Simulation summary

formula, case, functional, H–I distance (bond formed in the reaction) [Å], Mayer bond order (MBO) of the H–I bond created during the reaction
post-reactive complex in the gas-phase reaction of MoH(O)2I with H2 to give MoH2(O)2 and HI, singlet, ωB97X-D3(BJ), 1.62, 0.95